DFT results

Mg₅AsP₇ (space group Cm) / r2SCAN / mean distance from the Mg site to its first shell of neighbours 2.807 Å